DFT results

Calculations on cubic Sc$_{2}$O$_{3}$ with PBEsol yield a length of lattice vector a of 9.788 angstrom. Measurements on it find a = 9.79 Å (D5_3 (bixbyite type)).

Calculations on $\mathrm{Mn_{Ge}}$ (site 1 of 3) in Ge4 Ir1 (space group P3$_{1}$21, no. 152) (1 of 24 replaced) with r2SCAN yield a length of lattice vector a of 6.217 angstrom, a lattice parameter c of 7.810 angstrom, an average bond length at the dopant site (9 nearest neighbors) of 2.755 angstrom and a ΔV$_{atom}$/V$_{atom}$ of -0.248 %.